{"compound": "Ti6W5Al", "space_group": "Immm", "system": "uniaxial strain ∥ [100]: -3%", "method": "EAM (force field)", "cell volume per atom [Å^3/atom]": 16.7}
{"compound": "Ba2HfNbSe6", "space_group": "P4/mmm", "method": "DFT (r2SCAN)", "density of states N(E) averaged over approximately EF ± 0.2 eV [states/eV per atom]": 0.300}
{"compound": "Ag2SnBiTe4", "space_group": "P2/m", "method": "DFT (PBEsol)", "cell volume per atom [Å^3/atom]": 27.4}
{"compound": "Sn7Se6Te", "space_group": "C2/m", "method": "DFT (r2SCAN)", "formation enthalpy [eV atom⁻¹]": -0.38}
{"compound": "CuPN2", "space_group": "I-42d", "method": "DD-PBE0", "optical absorption threshold at 10 per micron [eV]": 4.501, "reflectivity at 589 nm [%]": 16.30, "589 nm refractive index": 2.354, "optical constant k at λ = 589 nm": 0.000, "193 nm refractive index": 2.525, "optical constant k at λ = 193 nm": 0.954}
{"compound": "ordered Cd0.2Zn0.8S0.6Se0.4", "space_group": "I-4m2", "method": "Stillinger-Weber (force field)", "B0 [GPa]": 75}
{"compound": "Rh8Ge", "space_group": "I4/mmm", "method": "hybrid DFT (HSE06)", "cell volume per atom [Å^3/atom]": 13.6}
{"compound": "V3Ga (vanadium-gallium)", "space_group": "P63/mmc", "method": "DFT (PBEsol)", "cell volume per atom [Å^3/atom]": 13.5}
{"compound": "Cd4MnS4Se", "space_group": "I-4", "system": "ferromagnetic (110) planes stacked antiferromagnetically", "method": "hybrid DFT (HSE06)", "highest spin magnetic moment among all atomic sites [μB]": 4.465}
{"compound": "Sr2IrH5", "space_group": "I4mm", "method": "DFT (PBEsol)", "remark": "doubtful", "total (electronic + ionic) dielectric constant": 14.0}
{"compound": "RhCo3O", "space_group": "Pm-3m", "method": "DFT (PBEsol)", "single-crystal elastic constant C44 [GPa]": 81.96, "highest spin magnetic moment among all atomic sites [μB]": 1.566, "νH": 0.326, "longitudinal sound speed in the polycrystalline material [km/s]": 6.094, "vt (polycrystal) [km/s]": 3.095, "θD from the mean sound velocity [K]": 470.1}
{"compound": "Pd9Ni2Se", "space_group": "P4/mmm", "method": "DFT (PBEsol)", "cell volume per atom [Å^3/atom]": 14.2}
{"compound": "CoPtAs", "space_group": "F-43m", "method": "DFT (PBEsol)", "density of states N(E) averaged over approximately EF ± 0.2 eV [states/eV per atom]": 0.719, "average electron speed at the Fermi level [10⁵ m/s]": 3.067, "DOS spin polarization near EF [%]": 28.63, "G_VRH [GPa]": 19.82, "isotropic Young's modulus in the Voigt–Reuss–Hill (VRH) scheme [GPa]": 57.55, "single-crystal elastic constant C11 [GPa]": 203.9}
{"compound": "C2H6N10O2", "space_group": "P-1", "method": "r2SCAN+D3(BJ)", "remark": "doubtful", "electron band mass [m0]": 4.51}
{"compound": "kesterite copper zinc tin sulphide", "method": "hybrid DFT (HSE06)", "computed lowest direct band-gap energy E_dir [eV]": 1.485}
{"compound": "ScTaN2O", "space_group": "Fmmm", "method": "MACE-MPA-0 (machine-learned potential)", "softest optical mode frequency at q = 0 (negative if unstable) [cm^-1]": -269.2}
{"compound": "LaBiAl2O6", "space_group": "P4/mmm", "method": "DFT (r2SCAN)", "cell volume per atom [Å^3/atom]": 10.7}
{"compound": "ordered In1.5Ga0.5Ge2O7", "space_group": "R-3m", "method": "MACE-MPA-0 (machine-learned potential)", "formation enthalpy [eV atom⁻¹]": -1.75}
{"compound": "Mo2As3", "space_group": "C2/m", "system": "-0.8% equibiaxial strain in (001)", "method": "hybrid DFT (HSE06)", "density of states N(E) averaged over approximately EF ± 0.2 eV [states/eV per atom]": 0.256}
{"compound": "PdCuSn4", "space_group": "P4/mmm", "system": "uniaxial strain ∥ [001]: -0.75%", "method": "DFT (r2SCAN)", "length of lattice vector a [Å]": 4.589, "c [Å]": 6.365, "density [g/cm3]": 7.989, "average nearest-neighbor distance [Å]": 2.786, "shortest Pd nearest-neighbour distance [Å]": 2.802, "largest Pd–ligand distance in the first coordination shell [Å]": 2.802}
{"compound": "ordered Sn1.5SiGe0.5N4", "space_group": "Cm", "system": "at 10 GPa", "method": "DFT (LDA)", "harmonic average of the effective mass of holes over crystal directions [m0]": 0.710}
{"compound": "Zr5Si4", "space_group": "R-3m", "system": "+2.25% equibiaxial strain in (0001), other strain components zero", "method": "WC", "density of states N(E) averaged over approximately EF ± 0.2 eV [states/eV per atom]": 0.377}
{"compound": "Sn8Si7C", "space_group": "R3m", "method": "DFT (r2SCAN)", "formation enthalpy [eV atom⁻¹]": 0.33}
{"compound": "MoCo2NiSi5", "space_group": "Cm", "method": "DFT (LDA)", "density of states N(E) averaged over approximately EF ± 0.2 eV [states/eV per atom]": 0.144}
{"compound": "ordered MgS0.25Te0.75", "space_group": "R3m", "method": "DFT (PBEsol)", "density [g/cm3]": 3.494, "average nearest-neighbor distance [Å]": 2.652, "length of lattice vector a [Å]": 4.403, "c [Å]": 43.48, "mean distance d_avg of the 4 nearest atoms from the Mg site [Å]": 2.709}
{"compound": "K2FeSe2", "space_group": "Ibam", "method": "DFT (PBEsol)", "net magnetic moment μ [Bohr magnetons per atom]": 0.80}
{"compound": "Ti7Mo6", "space_group": "R-3m", "system": "+1.5% biaxial strain in the (0001) plane", "method": "DFT (r2SCAN)", "cell volume per atom [Å^3/atom]": 17.0}
{"compound": "C10H10Cl2HgN6O2", "space_group": "P-1", "method": "SCAN+rVV10", "remark": "doubtful", "electron band mass [m0]": 5.55}
{"compound": "ordered Ba0.5Sr0.5S0.5Te0.5", "space_group": "R3m", "method": "DD-r2SCANH+SOC", "computed bandgap energy [eV]": 2.73}
{"compound": "Al4BN4Sb", "space_group": "R3m", "method": "MACE-MPA-0 (machine-learned potential)", "B0 [GPa]": 114}
{"compound": "ordered RbO4I0.5Br0.5", "space_group": "I-4m2", "system": "at 7.5 GPa", "method": "PET-OMAD-S (machine-learned potential)", "cell volume per atom [Å^3/atom]": 15.9}
{"compound": "TaZrCo4Mo2", "space_group": "P-4m2", "method": "PET-OMat-S (machine-learned potential)", "B0 [GPa]": 174}